Simulation summary

Crystal & Space group & System & Method & Defect formation energy [eV] \\
\hline
Mg2In9Sn & P4/mmm & neutral point defect V_In (site 4 of 4), 24-atom cell, from the pure elements & PBEsol & 0.5 \\